Simulation summary

wurtzite GaN, Zn substitutional on Ga paired with a Mn substitutional on Ga, most favourable atomic arrangement for each defect charge; HSE06 (remark: not checked against measurements); (0/-) CTL above the VBM: 1.35 eV; dε(0/-1)/dP, referenced to the VBM: 14 meV/GPa; pressure coefficient of the (0/-1) transition level relative to the conduction band, as depth below the CBM: 24 meV/GPa
diamond cubic Si, Na at an interstitial site paired with a substitutional C atom, total magnetic moment 0 μB for q = +1 and 1 μB for q = 0; r2SCAN (remark: one charge is never the lowest (negative U); the pair isn't bound at some charges; this method missed its lab check); (+/0) CTL above the VBM: 0.71 eV; (+/0) CTL below the CBM: 0.06 eV